First-principles data

[RPBE on rescaled rev-vdW-DF2 geometries] P substituting for one Rh atom in the outermost plane of stepped Rh(211) (remark: the same calculation in rev-vdW-DF2 missed its lab check on pure metals): substitution energy E_sub with PH3 gas minus 3/2 H2 as the P reservoir and solid Rh as the Rh reservoir = -2.05 eV, solute segregation energy (zero at the corresponding site 4.5 Å deep, negative where this site is more stable) = -2.17 eV
[r²SCAN on r²SCAN+rVV10 geometries] adsorbate-free W (110) facet, Cl atom (bonded to 3 W of the surface; one of 2 alike) of reacted Cl2 (split into 2 × Cl (on W)), coverage = 0.88/nm2 (remark: other products may be lower): Bader effective charge of chlorine in the ground state = -0.64 e, Bader charge on Cl in the core-hole state, including the charge of the hole = -0.13 e, extra electrons in the adsorbate's Bader volumes with the core hole relative to the ground state (overestimate of charge transfer) = 0.51
[r²SCAN] amorphous In-Ga-Zn oxide (In:Ga:Zn = 1:1:4), Zn atom (bonded to 4 O; 2.46 Å from the defect) at interstitial H (charge -1; as H on metal; nearest metals Ga at 1.5 Å, In at 2.3 Å, Zn at 2.5 Å, Zn at 2.5 Å and Zn at 3.1 Å) (remark: not checked against measurements; a learned potential made the glass; usually not the lowest form at this charge; includes a lasting rearrangement of the glass; without the cell's charged background, about 0.2 eV higher per unit of positive charge; with the core hole its sign may differ): initial-state Zn 1s core-level binding energy shift relative to the Zn average in the defect-free film = 0.23 eV, defect-induced initial-state shift in the Zn 1s binding energy of the same atom = -0.08 eV
[transition-state theory on rev-vdW-DF2//r²SCAN+rVV10] Si(100)-(2×1) with H-Si-Si-H surface dimers (one H per dimer atom), reaction Hacac → acac* + H* (by O-H scission, opening one of the surface's Si-Si bonds; Hacac = acetylacetone (enol)), supercell area 1.18 nm², p_gas = 10 Pa (remark: this method missed its lab check on sticking probabilities; the saddle may be that of another motion; with estimated vibrations): log10 of the rate constant from the adsorbed state in s⁻¹ at 250 °C = 0.2